DFT results

## VPd (space group P4/nmm)
PET-OMat-S (machine-learned potential) results
lowest optical phonon at the zone centre (negative if imaginary): 113.9 cm⁻¹

## LaAg4Zn8 (space group No. 12)
vdW-DF-cx results
density of states within about 0.4 eV of the Fermi level: 0.456 states/eV per atom

## CsZnAs (space group C2/m), (010) surface, 8.3 Å film
r2SCAN results
electron affinity: 1.42 eV

## Cd4STe3 (space group No. 25), bismuth dopant on a tellurium site (site 2 of 2), 1 in 12
PBEsol results
remark: doubtful
substitution energy: 1.84 eV

## InAlSb2 (space group No. 160), germanium dopant on an aluminum site (site 2 of 2), 1 in 8
DD-r2SCANH results
remark: doubtful
net spin moment of the cell: 0.251 μB
largest spin moment on one atom: 0.032 μB

## SrMg2Ti2O7 (space group No. 8)
optPBE-vdW results
remark: doubtful: it includes the strain energy of another functional's geometry
energy of formation: -3.14 eV/atom

## LaRuPdSi2 (100) (space group No. 119), 12.3 Å film
PET-MAD-S 1.6 (machine-learned potential) results
surface energy: 1.63 J/m2

## SrScAs (100) (space group No. 139), 8.7 Å film
HSE06 results
calculated band gap: 0.00 eV

## Sr2Pd (space group I4/mmm), Au substituting for Pd, 1 in 9
HSE06 results
remark: doubtful: it includes the strain energy of another functional's geometry
substitution energy: -0.03 eV

## BaCoO2 (space group No. 152)
GAM results
density of states within about 0.4 eV of the Fermi level: 0.668 states/eV per atom
spin polarisation near the Fermi level: -99.98 %
largest spin moment on one atom: 2.444 μB

## Ti6RuFe, (100) film, about 11 Å thick ({110} on the underlying tetragonal axes), with Mn for the outermost Fe
r2SCAN results
work function: 4.29 eV

## Y4S3O4 (space group No. 38), arsenic dopant on an oxygen site (site 2 of 3), 1 in 12
TASK results
net spin moment of the cell: 1 μB
largest spin moment on one atom: 0.391 μB

## Sr12Si3GeO4 (space group Pm)
r2SCAN results
density: 4.093 g/cm³
mean distance to the nearest neighbour: 2.689 Å
lattice constant a: 7.133 Å
lattice constant b: 10.11 Å
lattice constant c: 7.156 Å
β of the conventional cell: 90.00 °

## Sc5Al3N8 (space group No. 47)
r2SCAN results
energy of formation: -1.83 eV/atom

## PtTe2 (space group No. 164), tin dopant on a tellurium site, 1 in 18
r2SCAN results
substitution energy: -0.15 eV

## MnFe6CoB4 (space group Cmm2), neutral B vacancy (next to 2 B and 8 Fe), 36-atom cell, from the pure elements
r2SCAN+rVV10 results
remark: doubtful: it includes the strain energy of another functional's geometry
defect formation energy: 1.76 eV

## Hf4ZnC2Sb (space group No. 187), tantalum dopant on a hafnium site (site 1 of 2), 1 in 16
PET-OMAD-S (machine-learned potential) results
substitution energy: 0.78 eV

## Na2ZrCl6 (space group No. 148), freestanding sheet, 1 layer
MS-PBEl results
remark: doubtful
mean electron mass: 2.88 m_e

## HfTiCu (110) (space group No. 107), 4.3 Å film
r2SCAN results
mean distance to the nearest neighbour: 2.491 Å
distance between the film's outermost nuclei: 2.130 Å
shortest distance between two atoms: 2.443 Å

## FrInO2 (110) (space group No. 122), 6.7 Å film
r2SCAN results
surface energy: 0.75 J/m2

## V3Al2C (space group No. 213), nitrogen dopant on a carbon site, 1 in 4
optB86b-vdW results
remark: doubtful: it includes the strain energy of another functional's geometry
substitution energy: -1.65 eV

## Y6Al2O (space group No. 225), germanium dopant on an aluminum site, 12.5% Ge
PBEsol results
density of states within about 0.4 eV of the Fermi level: 0.865 states/eV per atom

## NbFeNiGa (space group No. 119), neutral iron antisite on the niobium site, 32-atom cell
r2SCAN+rVV10 results
remark: doubtful: the cells may be in different spin or electronic states, so their differences needn't come from the stated change
density of states within about 0.4 eV of the Fermi level: 0.730 states/eV per atom
net spin moment of the cell: 17.88 μB

## Ba2LaYSe4 (space group P2/m), neutral Y-on-Ba antisite (site 1 of 2), 32-atom cell, from the pure elements
PET-MAD-S 1.6 (machine-learned potential) results
defect formation energy: 1.59 eV

## W2Mo3S4Se6 (space group No. 8), freestanding sheet, 1 layer
vdW-DF2 results
remark: doubtful: it includes the strain energy of another functional's geometry
energy of formation: -0.53 eV/atom

## AgCuAu2Sn2 (010) (space group No. 67), 6.6 Å film
HSE06 results
remark: doubtful: it includes the strain energy of another functional's geometry
surface energy: 0.64 J/m2

## Sr2TiAlO6 (space group Fm-3m), La substituting for Sr, 1 in 8
r2SCAN results
lattice constant a: 7.701 Å
mean distance from the doped site to its 12 nearest neighbours: 2.686 Å
change in volume per atom: -0.094 %

## Sc2TiNbGe2 (space group No. 115), tantalum dopant on a scandium site, 1 in 8
vdW-DF3-opt1 results
remark: doubtful: it includes the strain energy of another functional's geometry
substitution energy: 1.06 eV

## KBiSSe (space group No. 160)
WC results
remark: doubtful
hole mass (harmonic mean over directions): 1.504 m_e

## Fe3Pt2Ni (space group No. 12)
r2SCAN results
net moment: 1.75 μB/atom

## Au3Cu (space group Pm-3m), Hg substituting for Au, 8.33% Hg
r2SCAN results
lattice constant a: 4.027 Å
mean distance from the doped site to its 12 nearest neighbours: 2.870 Å
change in volume per atom: 1.183 %

## Ti5Au2Al (100) (space group No. 139), 8.0 Å film
r2SCAN results
density of states within about 0.2 eV of the Fermi level: 1.046 states/eV per atom